DFT results

At the DD-RSH-CAM level, an interstitial nickel atom (Ni_i) in monoclinic hafnia (remark: a lower state may be missing; a further charge may be stable; this method missed its lab check) shows a lowest stable charge of 0.00 e.
According to r2SCAN+rVV10, a •N≡Ga2Al center near the Si3N4 interface with polar Al0.25Ga0.75N surfaces (1.0 Å into the Al0.25Ga0.75N from interface 2, the N face, (000-1), of Al0.25Ga0.75N against Si3N4, total charge 0, reaction: N• + H2 → N-H + H) (remark: one path at one site in one model; the bonds that change differ from those named; the released atom ends up bonded, not free; an end point may not be fully relaxed; the path dips below its start; the path dips below its end; not checked against measurements) has a reaction energy (final less initial state) of -0.26 eV.
At the HSE06-D3(BJ)//r2SCAN+rVV10 level, the reaction N-H* + Hf(NMe2)4 → N-Hf(NMe2)3* + HNMe2 (Hf(NMe2)4 = tetrakis(dimethylamido)hafnium) at a full inhibitor layer of butyltrihydroxysilane (bound by Si(nBu)(OH)3 + NH2* → SiC4H11O3* + NH3; 3.4 per nm²), less one molecule per cell, on amorphous Si3N4 surface with 4.3 NH2 nm⁻² and 4.3 NH nm⁻² (1.16 nm² supercell) (remark: not checked against measurements; its edge-sharing tetrahedra may be unusually reactive; one patch of a glass that a learned potential made; the reference layer relaxed to a lower form; the separated products may be too high; the slab has a lower form) shows a reaction energy (from the separated reactants to the separated products) of -0.25 eV.
According to r2SCAN-D4//ωB97X-D3(BJ), the gas-phase reaction Hf(CH3)2Cp2 + cyclo[OSiH2OSiH2OSiH2] → Hf(OSiH2OSiH2OSiH2(cyclo[CHCHCHCHCH]))(CH3)2Cp (second reactant: a molecular model of a siloxane ring of three Si; surface modeled: silica) (remark: not checked against measurements) has a reaction enthalpy at 298 K of 39.6 kJ/mol.
According to ωB97M-V//ωB97X-D3(BJ), gaseous TaH (name: tantalum monohydride) (remark: not checked against measurements) has an anion vertical detachment energy of 0.77 eV.
At the binary-encounter-Bethe (BEB) theory on Hartree-Fock orbitals with an ωB97M-V threshold level, gaseous Co(O)H2 (name: dihydridooxocobalt) (remark: not checked against measurements; Hartree-Fock's electronic state may differ from DFT's; a species has a lower, rearranged form) shows a peak total electron-impact ionization cross section of 4.97 Å² and an electron energy at the peak of the ionization cross section of 100 eV.
According to HSE06 on r2SCAN geometries, an O atom (bonded to 2 Ga and 1 Zn; 2.93 Å from the defect) at interstitial H (charge -1; as H on metal; nearest metals Ga at 1.6 Å, Zn at 2.0 Å, Ga at 2.8 Å, In at 3.0 Å and Ga at 3.3 Å) in amorphous InGaZnO4 (remark: such values missed their lab check; a learned potential made the glass; usually not the lowest form at this charge; includes a lasting rearrangement of the glass; the sign means little, as η is near 1) has a quadrupole coupling C_Q of ¹⁷O of -4.23 MHz.
According to HSE06 ΔSCF on r2SCAN geometries, a substitutional germanium impurity at the aluminum site (GeAl) in aluminum nitride (AlN) (charge +1, atom: N with 1 Ge at 1.87 Å and 3 Al at 1.92 to 1.94 Å, 1.9 Å from the defect) (remark: such values missed their lab check) has a core-level N 1s binding-energy shift (relative to the perfect crystal) of 1.25 eV.
At the DFT-r2SCAN level, the 24 Ga atoms in amorphous mixed oxide of indium, gallium and zinc in the atomic proportions 3:2:1 (pristine, quenched model 2) (remark: such values missed their lab check; a learned potential made the glass) shows a mean size of the quadrupole coupling C_Q of ⁷¹Ga (over all) of 17.0 MHz, a mean size of the quadrupole coupling C_Q of ⁷¹Ga (over the 16 bonded to 4 O) of 19.3 MHz and a mean size of the quadrupole coupling C_Q of ⁷¹Ga (over the 6 bonded to 5 O) of 14.3 MHz.
At the DFT-PBEsol level, the step along [010] on the (100) surface of Rh (Fm-3m) (unreconstructed, one layer high, from the vicinal (301) surface with terraces 5.7 Å wide, for the Rh atom with 11 neighbours within 3.20 Å) shows an outward displacement from the bulk site (normal to the vicinal surface) of 0.02 Å, a mean change in its bond lengths from the bulk of -0.7 % and a centre of its occupied d states (relative to the Fermi level) of -2.99 eV.
According to r2SCAN ΔSCF on r2SCAN+rVV10 geometries, a C atom (bonded to 2 H and 2 C; one of 2 alike) of intact adsorbed (benzene)(1,3-cyclohexadiene)ruthenium on Ru(0001), with a quarter layer of O in hcp hollows (2×2) (coverage 0.99 per nm²) (remark: its lab check passed, but had no case like this; the hole is probably overscreened in this small cell) has a core-level C 1s binding energy (from the Fermi level, calibrated to one measured line) of 284.30 eV.
According to r2SCAN+rVV10, the band of the Si-O stretch of OH bonded to Hf and Si (mixed with the motion of the slab's own bonds; one mode per cell) at the reacting site after the step O-H* + HfBr4 → O-HfBr3* + HBr on hydroxylated α-cristobalite SiO2(101) (single silanols, 4.9 OH/nm²) (cell area 1.6 nm²) (remark: not checked against measurements; the product may have lower forms; less sure, as it couples to atoms that were held) has an infrared intensity (per cell, field normal to the surface) of 39 km/mol.